DFT results

compound & symmetry & case & theory & remark & result \\
\hline
beryllium chloride & P$\bar{3}$m1 & +1.6% uniaxial deformation along [1$\bar{1}$00] & HSE06@PBE & - & calculated band gap 7.13 eV \\
GaSc$_3$O$_6$ & R$\bar{3}$ & - & RPBE & doubtful: it includes the strain energy of another functional's geometry & energy of formation -2.91 eV per atom \\